Calculated properties

* Mg2ZnCdTe4 [I-4, #82]: SCAN+rVV10 (remark: doubtful: it includes the strain energy of another functional's geometry) excess enthalpy over a mechanical mixture of I-42d MgZnTe2 and I-42d MgCdTe2 2.065 meV/atom